First-principles data

Calculations on a 2D sheet of Sb4Se5S with DFT (LDA) yield a valence band maximum below the vacuum level of 5.83 eV.